First-principles data

InAs (F-43m) with Be on 3.7% of the In sites (6.6×10²⁰ cm⁻³), periodic array of neutral dopants, at the undoped r2SCAN+rVV10 lattice, no spin-orbit coupling
functional: HSE06 on r²SCAN geometries
remark: not checked against measurements
number of free holes per dopant: 1
theoretical band gap of the undoped host: 0.394 eV

SiGe (F-43m) with 6.25% of the Si atoms replaced by In (1.5×10²¹ cm⁻³), ordered alloy phase, periodic dopants in the neutral charge state, undoped r2SCAN lattice vectors, spin-orbit effects omitted
functional: TASK on r²SCAN geometries
remark: not checked against measurements
number of free holes per dopant: 1

Nb-substituted 2H-MoSe₂ (P63/mmc, 12.5% of the Mo sublattice, 2.0×10²¹ dopants/cm³), bulk layered compound, periodic impurities in the neutral charge state, lattice vectors from r2SCAN+rVV10 before doping, SOC off
functional: r²SCAN on r²SCAN+rVV10 geometries
remark: not checked against measurements
number of free holes per dopant: 1

GaAs (F-43m) with 6.25% of the Ga atoms replaced by Zn (1.4×10²¹ cm⁻³), regularly spaced neutral dopants, constrained to the pristine r2SCAN cell, no SO coupling
functional: HSE06 on r²SCAN geometries
remark: not checked against measurements
number of free holes per dopant: 1
theoretical band gap of the undoped host: 1.300 eV

SiGe (F-43m) with B on 1.56% of the Si sites (3.7×10²⁰ cm⁻³), ordered alloy, periodic array of neutral dopants, at the undoped r2SCAN lattice, no spin-orbit coupling
functional: LAK on r²SCAN geometries
remark: not checked against measurements
number of free holes per dopant: 1

InAs (F-43m) with 6.25% of the In atoms replaced by Zn (1.1×10²¹ cm⁻³), regular array of uncharged dopant atoms, r2SCAN+rVV10-optimized cell of the undoped host, spin-orbit effects omitted
functional: TASK on r²SCAN geometries
remark: not checked against measurements
number of free holes per dopant: 1

heavily doped InP (F-43m) with 3.12% substitution of P by C ([C] = 6.1×10²⁰ cm⁻³), regular array of uncharged dopant atoms, r2SCAN+rVV10-optimized cell of the undoped host, spin-orbit effects omitted
functional: HSE06 on r²SCAN geometries
remark: not checked against measurements
number of free holes per dopant: 1
theoretical band gap of the undoped host: 1.397 eV

GaN (space group P63mc) with 1.39% Mg occupancy of the Ga sites (6.1×10²⁰ Mg atoms per cm³), regularly spaced neutral dopants, constrained to the pristine r2SCAN cell, no SO coupling
functional: TASK on r²SCAN geometries
remark: not checked against measurements
number of free holes per dopant: 1